With r²SCAN, we obtain for Ta<sub>6</sub>O (space group P-1, triclinic) a ρ<sub>calc</sub> of 16.02 g/cm^3, a formation energy with respect to competing phases of 33 meV atom⁻¹, an E<sub>coh</sub> of 7.82 eV/atom and a DOS at E<sub>F</sub> of 0.47 per eV per atom.